| Crystal | Symmetry | Method | Result |
|---|---|---|---|
| GaPSe$_3$S | P1 | r2SCAN+rVV10 | S 3p electron count per atom (filled states) 4.5; occupied S 3p band centre relative to the VBM -2.92 eV |
| Pt$_2$AuZn$_6$ | C2/m | r²SCAN | elastic constant C$_{44}$ 76.7 GPa; elastic constant C$_{55}$ 36.7 GPa; elastic constant C$_{66}$ 64.3 GPa; elastic constant C$_{15}$ 7.4 GPa; elastic constant C$_{25}$ 1.9 GPa; elastic constant C$_{35}$ -5.6 GPa |
| Au$_3$Ge | Pmm2 | r²SCAN | volume per atom 18 Å³ per atom |
| Cd2UOsO8 | Cmmm | r²SCAN | ΔE$_f$ -1.9 eV atom⁻¹ |
| Co$_4$Pt$_3$ | I4/mmm | r²SCAN | shear elastic modulus 87.8 GPa; Young's modulus 234 GPa; Poisson coefficient 0.33; density 15.1 g/cm3; bulk modulus under hydrostatic loading 226 GPa; A^U 2.0 |
| K$_3$InV$_2$O$_8$ | P$\bar{3}$m1 | HSE | theoretical smallest direct band-gap energy E$_g$,dir 5.08 eV; theoretical band gap with SOC 5.08 eV |
| MnNi$_{12}$Ga$_3$ | P4/mmm | r²SCAN | Mn magnetic moment 3.54 Bohr magnetons |
| BaSr$_8$ | C2/m | r²SCAN | Ba 5p electron count per atom (filled states) 6.0; DOS-weighted average of E − E$_F$ over occupied Ba 5p states -14.62 eV |
| CaMg$_2$NpO$_6$ | R3 | r2SCAN+U | Np magnetic moment 1.08 Bohr magnetons |
| Cs$_2$In$_6$Ge$_3$Te$_{14}$ | P$\bar{3}$m1 | r2SCAN+rVV10 | electric field gradient V$_{zz}$ at Cs 2.21 ×10²¹ V/m²; (V$_{xx}$ − V$_{yy}$)/V$_{zz}$ at the Cs site 0.00; magnitude of the Cs quadrupole coupling constant 0.183 MHz; Cs NQR frequency ν$_{NQR}$ (highest line) 0.039 MHz; electric field gradient V$_{zz}$ at In 4.31 ×10²¹ V/m²; (V$_{xx}$ − V$_{yy}$)/V$_{zz}$ at the In site 0.01 |
| LiGaUBr6 | P-31c | r2SCAN+U | m$_e$* along c 45 m_e |
| Mg$_3$Zn$_6$Ga$_5$ | Pmmn | r²SCAN | volume per atom 17 Å³ per atom |